DFT results

DFT (r2SCAN) predicts that a Cd atom occupying an In lattice site (CdIn) (site 1 of 2) in InAlP2 in Aem2 (1 in 8) has a lattice constant a of 8.039 Å, a lattice constant b of 7.980 Å, a lattice constant c of 11.43 Å, a mean distance from the doped site to its 4 nearest neighbours of 2.551 Å and a change in volume per atom of -0.141 %.
DFT (r2SCAN) predicts that the (010) surface of GaAl4As2Sb3 in Cm (4.2 Å film) has an ionization energy of 5.53 eV.
DFT-PBEsol predicts that a Bi atom occupying a Te lattice site (BiTe) in SbGaS2Te in Cc (1 in 6) (remark: doubtful) has a substitution energy of 0.77 eV.
DFT-PBEsol predicts that a Sn atom occupying a Sb lattice site (SnSb) (site 2 of 2) in Ga2PSb in P3m1 (1 in 8) (remark: doubtful) has a substitution energy of 0.42 eV.
AM05 predicts that Ga2SbS4 in I4/m has a computed band gap of 0.00 eV.
rMS-RPBEl predicts that the MgZrPtPd (110) surface in F-43m (13.7 Å film) has a work function of 3.78 eV.
MACE-MPA-0 (machine-learned potential) predicts that a neutral Pd vacancy defect (VPd) in Ca3Pd2 in P4/mbm (30-atom cell, Ca-rich) has a defect formation energy of -0.07 eV.
DFT (r2SCAN) gives the Hf8Si (100) surface in I4/mmm (13.9 Å film) a computed band gap of 0.00 eV.
hybrid DFT (HSE06) gives the Mn2ZnC (11-20) surface in R-3m (8.4 Å film) a net moment of 1.50 μB/atom.
DFT-PBEsol predicts that a neutral Ir vacancy defect (VIr) in Y2IrNiAl in Imm2 (30-atom cell, from the pure elements) has a defect formation energy of 2.52 eV.
DFT-PBEsol gives a neutral Mg interstitial in Mg2In9Ga in P4/mmm (24-atom cell, from the pure elements) a defect formation energy of 0.06 eV.
MACE-MPA-0 (machine-learned potential) gives SrMgZn2 in R-3m a bulk modulus of 31 GPa.